compound, system, method, remark, ¹⁷O NMR quadrupolar coupling parameter C_Q [MHz]
amorphous InGaZnO4 with a low mass density of 4.75 g cm⁻³, "O atom (bonded to 1 In, 1 Ga and 2 Zn; 3.26 Å from the defect) at interstitial H (charge +1; as a hydroxyl; nearest metals Zn at 2.3 Å, Zn at 2.4 Å, In at 2.6 Å, Zn at 2.7 Å and Ga at 2.9 Å)", LAK on r²SCAN geometries, such values missed their lab check; a learned potential made the glass, 3.12